Calculated properties

Q: What does r²SCAN give for Co5Mo6Si7 (space group #12)?
A: The modulus of rigidity is 160.7 GPa and the Young's modulus (Y) is 402 GPa.

Q: What does r²SCAN give for B2MgNb2 (space group #127)?
A: The modulus of rigidity is 133.7 GPa and the Young's modulus (Y) is 322 GPa.